Simulation summary

SrIrIn4 in Cmcm
functional: DFT (r2SCAN)
field gradient Vzz (Sr): 4.89 ×10²¹ V/m²
field gradient's asymmetry (Sr): 0.08
quadrupole coupling size (Sr): 36.0 MHz
highest NQR line (Sr): 6.00 MHz

LaCrGa5 in P4/mmm
functional: DFT (r2SCAN)
field gradient Vzz (La): -4.85 ×10²¹ V/m²
field gradient's asymmetry (La): 0.00
quadrupole coupling size (La): 24.2 MHz
highest NQR line (La): 5.18 MHz
field gradient Vzz (Cr): -1.01 ×10²¹ V/m²
field gradient's asymmetry (Cr): 0.00

VULiO6 in P-1, no. 2
functional: DFT (r2SCAN)
field gradient Vzz (Li): 0.111 ×10²¹ V/m²
field gradient's asymmetry (Li): 0.21
quadrupole coupling size (Li): 0.108 MHz
highest NQR line (Li): 0.054 MHz
field gradient Vzz (V): 2.14 ×10²¹ V/m²
field gradient's asymmetry (V): 0.32

C14H12FNO2 in Pc, no. 7
functional: r²SCAN+rVV10
field gradient Vzz (N): -6.75 ×10²¹ V/m²
field gradient's asymmetry (N): 0.22
quadrupole coupling size (N): 3.34 MHz
highest NQR line (N): 2.69 MHz
field gradient Vzz (F): 27.4 ×10²¹ V/m²
field gradient's asymmetry (F): 0.17

MnHf6Sb2 in P-62m, no. 189
functional: DFT (r2SCAN)
field gradient Vzz (Mn): 2.88 ×10²¹ V/m²
field gradient's asymmetry (Mn): 0.07
quadrupole coupling size (Mn): 23.0 MHz
highest NQR line (Mn): 6.88 MHz
field gradient Vzz (Sb): -0.58 ×10²¹ V/m²
field gradient's asymmetry (Sb): 0.29

Rh4CaB4 in P42/n, no. 86
functional: DFT (r2SCAN)
field gradient Vzz (B): 1.40 ×10²¹ V/m²
field gradient's asymmetry (B): 0.57
quadrupole coupling size (B): 1.37 MHz
highest NQR line (B): 0.723 MHz

PuHgKSe3 in Cmcm, no. 63
functional: r²SCAN+rVV10
field gradient Vzz (K): 0.129 ×10²¹ V/m²
field gradient's asymmetry (K): 0.19
quadrupole coupling size (K): 0.188 MHz
highest NQR line (K): 0.095 MHz

AlAg2BS4 in I-4, no. 82
functional: DFT (r2SCAN)
field gradient Vzz (Al): -0.154 ×10²¹ V/m²
field gradient's asymmetry (Al): 0.00
quadrupole coupling size (Al): 0.548 MHz
highest NQR line (Al): 0.164 MHz
field gradient Vzz (B): -0.011 ×10²¹ V/m²
field gradient's asymmetry (B): 0.00

ScVNi2Sn2 in Pmn21
functional: DFT (r2SCAN)
field gradient Vzz (Sc): 0.99 ×10²¹ V/m²
field gradient's asymmetry (Sc): 0.38
quadrupole coupling size (Sc): 5.25 MHz
highest NQR line (Sc): 1.11 MHz
field gradient Vzz (V): -1.91 ×10²¹ V/m²
field gradient's asymmetry (V): 0.28

Sn4AlMg5 in P4/mmm, no. 123
functional: DFT (r2SCAN)
field gradient Vzz (Al): -0.84 ×10²¹ V/m²
field gradient's asymmetry (Al): 0.00
quadrupole coupling size (Al): 2.97 MHz
highest NQR line (Al): 0.892 MHz

Na4Ga3Ge3O12BH4 in P-43n, no. 218
functional: DFT (r2SCAN)
field gradient Vzz (H): 1.72 ×10²¹ V/m²
field gradient's asymmetry (H): 0.00
quadrupole coupling size (H): 0.119 MHz
highest NQR line (H): 0.089 MHz
field gradient Vzz (B): 0.00 ×10²¹ V/m²
field gradient Vzz (O): 9.97 ×10²¹ V/m²

Sc3CuC2 in P63/mmc
functional: DFT (r2SCAN)
field gradient Vzz (Cu): 3.69 ×10²¹ V/m²
field gradient's asymmetry (Cu): 0.00
quadrupole coupling size (Cu): 19.7 MHz
highest NQR line (Cu): 9.83 MHz
field gradient Vzz (C): 0.91 ×10²¹ V/m²
field gradient's asymmetry (C): 0.00